Computed values

1. Mg$_{2}$Co$_{3}$Ni$_{3}$C$_{2}$ (P-4m2, tetragonal), -3% biaxial strain parallel to (001): MACE-MPA-0 (machine-learned potential) E$_{strain}$ 21.12 meV atom⁻¹, mean in-plane stress σ$_{∥}$ (positive = tensile) -10.88 GPa
2. GdPtHgMg (F-43m, cubic): r²SCAN density of states within about 0.2 eV of the Fermi energy 0.550 states/eV per atom, spin polarisation near the Fermi level -1.03 %, maximum local spin moment 7.086 μB
3. ZrTa$_{2}$VN$_{4}$ (Cmmm, orthorhombic), under 3 GPa pressure: WC (remark: doubtful) maximum local spin moment 0.088 μB
4. YScGaN$_{3}$ (Pmmm, orthorhombic): PBE volume per atom 12.2 Å³/atom
5. ordered Sn$_{1.5}$Si$_{3.5}$C (P3m1, trigonal), under 8 GPa pressure: PBEsol a-axis lattice constant 3.782 angstrom, c-axis length 18.51 angstrom, crystallographic density D$_{x}$ 4.176 g/cm^3, avg. NN distance r$_{NN}$ 2.200 angstrom, distance from tin to the closest atom in its first coordination shell 2.089 angstrom, largest Sn–ligand distance in the first coordination shell 2.509 angstrom
6. CoCu (Cmmm, orthorhombic): PBEsol net spin moment 0.80 μB per atom
7. ZrHfN2 (P4/mmm): PET-OMat-S (machine-learned potential) lowest optical-branch frequency at the BZ center (negative for an imaginary mode) 169.4 cm⁻¹
8. BiSbSeTe2 (Cm): r²SCAN (remark: doubtful: it includes the strain energy of another functional's geometry) configurational energy (P21/m ordering taken as zero) 2.199 meV atom⁻¹